First-principles data

PW91 run on LaLuY2O6 (P3m1), -0.75% biaxial strain in the (0001) plane finished: computed Eg = 3.8 eV
HSE06 run on Sr2TiSnO6 (I4/m), at 8 GPa finished: computed Eg = 4.8 eV